Calculated properties

hexagonal TiCuSn (space group P63/mmc, No. 194) was studied in r2SCAN, where its resistivity times mean free path along worst axis equals 61.1 ×10⁻¹⁶ Ω m².
Within r2SCAN, Th2Hg (space group I4/mcm) is found to have a resistivity times mean free path along worst axis of 15.3 ×10⁻¹⁶ Ω m².
Within r2SCAN, monoclinic Y2Rh3Ir3B4 (space group P2/m, No. 10) is found to have a resistivity times mean free path along worst axis of 33.0 ×10⁻¹⁶ Ω m².
tetragonal Na6BaHg2 (space group P4/mmm, No. 123) was studied in r2SCAN, where its resistivity times mean free path along worst axis equals 23.5 ×10⁻¹⁶ Ω m².
Within r2SCAN, rhombohedral La4Ag2ZnAl (space group R-3m, No. 166) is found to have a resistivity times mean free path along worst axis of 19.5 ×10⁻¹⁶ Ω m² and a spin polarisation of current of -14 %.
Au2AgIn (space group I4/mmm) was studied in r2SCAN, where its resistivity times mean free path along worst axis equals 9.52 ×10⁻¹⁶ Ω m².
tetragonal YNi4Pt8 (space group I4/mmm, No. 139) was studied in r2SCAN, where its resistivity times mean free path along worst axis equals 14.3 ×10⁻¹⁶ Ω m² and its spin polarisation of current equals 21 %.
Within r2SCAN, orthorhombic Zr4Ni3Ir (space group Pmm2, No. 25) is found to have a resistivity times mean free path along worst axis of 19.5 ×10⁻¹⁶ Ω m².